Computed values

r2SCAN meta-GGA gives a neutral N vacancy in Ba7Sr5Mo4N16 [P21] (N-rich) a formation enthalpy of 3.10 eV.
r2SCAN meta-GGA gives a neutral O vacancy in LiInSiO4 [Pnma] (O-rich) a formation enthalpy of 5.20 eV.
r2SCAN+rVV10 predicts that the neutral tellurium vacancy in Ag2 Si1 Te4 Zn1 [No. 121] (Te-rich) has a formation enthalpy of 1.74 eV.
r2SCAN meta-GGA gives a neutral Zn vacancy in Zn2SiTe4 [I-42m] (Zn-rich) a formation enthalpy of 2.45 eV.
r2SCAN meta-GGA gives the neutral oxygen vacancy in Co3 O8 Zn2 [No. 186] (O-rich) a formation enthalpy of 2.33 eV.
r2SCAN meta-GGA gives the neutral oxygen vacancy in La6 Mo1 O12 [No. 148] (O-rich) a formation enthalpy of 4.62 eV.
r2SCAN+rVV10 predicts that a neutral Te vacancy in 1T-GeTe2 [P-3m1] (Te-rich) has a formation enthalpy of 0.16 eV.
HSE06+D3 predicts that the neutral sulfur vacancy in Bi2 S5 Sr2 [No. 164] (S-rich) has a formation enthalpy of 2.15 eV.
r2SCAN meta-GGA gives the neutral sulfur vacancy in PtS (platinum(II) sulfide) [No. 131] (S-rich) a formation enthalpy of 3.85 eV.
r2SCAN meta-GGA predicts that the neutral sulfur vacancy in Ge1 Pt1 S1 [No. 29] (S-rich) has a formation enthalpy of 3.35 eV.
r2SCAN meta-GGA predicts that the neutral oxygen vacancy in Ni1 O6 Sr2 Te1 [No. 2] (O-rich) has a formation enthalpy of 3.41 eV.
r2SCAN meta-GGA predicts that the neutral zinc vacancy in orthorhombic zinc tin nitride [No. 33] (Zn-rich) has a formation enthalpy of 5.32 eV.
r2SCAN meta-GGA predicts that the neutral barium vacancy in Ag4 Ba3 Cd4 [No. 71] (Ba-rich) has a formation enthalpy of 2.54 eV.
r2SCAN+rVV10 gives a neutral Te vacancy in Li2SrSnTe4 [I-42m] (Te-rich) a formation enthalpy of 1.34 eV.
r2SCAN+rVV10 gives the neutral selenium vacancy in Bi4 Rb2 Se7 [No. 11] (Se-rich) a formation enthalpy of 1.91 eV.
r2SCAN meta-GGA gives the neutral lead vacancy in Ba3 Mg1 O8 Pb2 [No. 6] (Pb-rich) a formation enthalpy of 5.76 eV.